According to HSE03, a (101) slab of ordered Mg₂Si₀.₅Ge₀.₅ [P4/mmm] (film thickness 3.6 Å) has a calculated band gap of 1.07 eV. According to DFT-LDA, the (110) surface of Heusler TiCo2Sn [Fm-3m] (4.3 Å film) has a density of states within about 0.2 eV of the Fermi energy of 0.979 states/eV per atom and a maximum spin magnetic moment on a single atom of 0.000 μB. At the mBJ level, a S substitutional on F in MgF₂ [Pa-3] (on 1 of 16 sublattice sites) shows a total spin magnetic moment of the cell of 1 μB and a maximum spin magnetic moment on a single atom of 0.714 μB. At the GGA-PBE level, a S substitutional on P (site 1 of 5) in GaAl₅P₅As [Cm] (10% S substitution) shows a lattice parameter a of 17.09 angstrom, a unit-cell parameter b of 3.911 angstrom, a c-axis lattice parameter of 7.807 angstrom, a mean dopant–neighbour distance over the 4 closest atoms of 2.448 angstrom and an atomic volume change ΔΩ/Ω0 of -0.639 %. At the GGA-PBEsol level, a sheet of Ga2TeSe (remark: doubtful) shows a VBM depth below vacuum of 5.51 eV. At the PW91 level, a film with its surfaces parallel to the (111) planes of SrBi₃ (≈12 Å thick, Bi → Sn substitution at the outermost Bi sites) shows a work function Φ of 3.38 eV. At the PBEsol+D3(BJ) level, a (10-10) slab of ordered ZnS₀.₅Se₀.₅ [P6₃mc] (film thickness 10.3 Å) shows an E_vac − E_CBM of 4.09 eV. At the r2SCAN+rVV10 level, NiAg₃Cu₄ [Cm] (remark: doubtful) shows a spin polarisation in the vicinity of the Fermi level of -26.88 % and a maximum spin magnetic moment on a single atom of 0.503 μB. According to MACE-MPA-0 (machine-learned potential), In₄GaAs₂Sb₃ [R3m] has a heat of formation of -0.16 eV per atom. According to SevenNet-0 (machine-learned potential), a neutral O-site vacancy in cubic spinel ZnGa₂O₄ (28-atom simulation cell, with respect to the elemental phases) has a formation energy E_f of 5.45 eV. At the r2SCAN+rVV10 level, a neutral As-site vacancy (4-fold site) in RbZn₄As₃ [P4/mmm] (32 atoms/cell) (remark: doubtful: the moment doesn't fit the electron count, so bands are partly filled on this k-mesh) shows a total spin magnetic moment of the cell of 0.782 μB and a maximum spin magnetic moment on a single atom of 0.054 μB. At the r2SCAN+rVV10 level, Se substituting for Te (site 4 of 5) in Zr3STe5 [P3m1] (1 in 20) (remark: doubtful: it includes the strain energy of another functional's geometry) shows a substitution energy of -0.78 eV. According to DFT-LDA, a (11-20) slab of KInS₂ [R-3m] (film thickness 3.9 Å) (remark: doubtful: it includes the strain energy of another functional's geometry) has a surface energy per unit area of 0.33 J/m2. At the PW91 level, a Mn substitutional on Al (site 1 of 2) in InGa₃Al₂N₆ [Cm] (25% Mn substitution) shows a total spin magnetic moment of the cell of 3.999 μB and a maximum spin magnetic moment on a single atom of 3.439 μB. According to MACE-MPA-0 (machine-learned potential), an I substitutional on Se (site 1 of 2) in HfSeS [P-3m1] (on 1 of 16 sublattice sites) (remark: doubtful: it includes the strain energy of another functional's geometry) has a substitution energy of 0.23 eV. According to GGA-PBEsol, OsRuP4 [P21/c] has an aggregate compressional wave velocity VP of 7.306 km s⁻¹, a transverse sound velocity vt of the polycrystalline aggregate of 4.423 km s⁻¹ and a θD^el of 597.8 K. According to GGA-PBE, a Mo substitutional on Ru in Ru₂CoSn [Fm-3m] (on 1 of 16 sublattice sites) (remark: doubtful) has a density of states within about 0.4 eV of the Fermi energy of 1.365 states/eV per atom, a spin polarisation in the vicinity of the Fermi level of -27.66 %, a total spin magnetic moment of the cell of 20.89 μB and a maximum spin magnetic moment on a single atom of 1.872 μB. At the PET-MAD-S 1.6 (machine-learned potential) level, a neutral C-site vacancy (site 3 of 3) in Ta₄C₃ [R3m] (28-atom supercell, C-rich conditions) shows a formation energy E_f of 0.69 eV. According to GGA-PBEsol, a neutral Sn-on-Si antisite (site 3 of 4) in ordered Sn₀.₂Si₀.₈C [R3m] (40-atom simulation cell, with respect to the elemental phases) has a formation energy E_f of 2.64 eV. At the GGA-PBEsol level, a neutral Li-site vacancy in LiNbO3-type LiTaO₃ (40 atoms/cell) shows a mean outward displacement of first-shell atoms from the defect site of 0.106 angstrom and a greatest distance moved by any host atom of 0.135 angstrom. At the DFT-LDA level, the (010) surface of W3Mo2 [Fmmm] (6.7 Å film) (remark: doubtful: it includes the strain energy of another functional's geometry) shows a surface energy per unit area of 3.75 J/m2. According to SevenNet-l3i5 (machine-learned potential), Sc3AlIn2N6 [Pmm2] has an atomic volume of 11.6 A^3/atom. According to GGA-PBEsol, the (11-20) surface of GaAl2P3 [P3m1] (3.9 Å film) has a surface energy per unit area of 0.77 J/m2. According to GGA-PBE, Pd2Pt2GeSi3 [Pm] (remark: doubtful: it includes the strain energy of another functional's geometry) has a Pt₄GeSi₃–Pd₄GeSi₃ mixing energy (Pm endmembers as reference) of -8.761 meV atom⁻¹.